First-principles data

r2SCAN+SOC gives Ti2MnNiPt2Ga2 (space group P-4m2) a m_orb(Ti) for M ∥ b of 0.006 μ_B, a m_orb(Mn) for M ∥ b of 0.023 μ_B, a m_orb(Ni) for M ∥ b of 0.016 μ_B, a titanium orbital moment m_orb for S ∥ a of 0.004 μ_B and a manganese orbital moment m_orb for S ∥ a of 0.021 μ_B.
r2SCAN+SOC gives Co5Si2B (space group I4/mcm) an orbital contribution to the B magnetic moment with spins oriented along the c axis of -0.003 μ_B and a boron orbital moment m_orb for S ∥ a of -0.001 μ_B.